Calculated properties

At the DFT (PBEsol) level, InScN2 in P-3m1 shows an elastic constant C33 of 238.6 GPa, an elastic constant C44 of 99.25 GPa, a Poisson's ratio (Hill average) of 0.326, a longitudinal speed of sound in a polycrystal of 6.508 km/s, a transverse speed of sound in a polycrystal of 3.307 km/s and an elastic Debye temperature of 459.0 K.

According to PET-OMat-S (machine-learned potential), Zn2Cd2SSe2Te in Amm2 has a volume of 27.2 Å³/atom.

At the SevenNet-l3i5 (machine-learned potential) level, cubic MnUSr2O6 in #225 shows a volume of 14.8 Å³/atom.

At the CHGNet 0.3.0+D3(BJ) (machine-learned potential) level, orthorhombic SbH3 in #40 shows a volume of 11.1 Å³/atom.

At the PET-OMAD-S (machine-learned potential) level, orthorhombic MoReVNbB4 in #38 shows a volume of 10.0 Å³/atom.

At the DFT (r2SCAN) level, trigonal Mo2C in #162 shows a volume of 12.5 Å³/atom.

At the WC level, orthorhombic CdMgTe2 in #38 shows a mean electron mass of 0.14 m_e.

At the DFT (r2SCAN) level, hexagonal Au5W in #189 (+1.2% equibiaxial strain in (0001)) shows a strain normal to the (0001) plane of -1.170 %.